DFT results

DFT (r2SCAN) run on CrSbS [P213] finished: electron effective mass = 2.20 electron masses
r2SCAN+rVV10 run on Cu2CaCs2Cl6 [C2/m, #12] finished: electron effective mass = 0.51 electron masses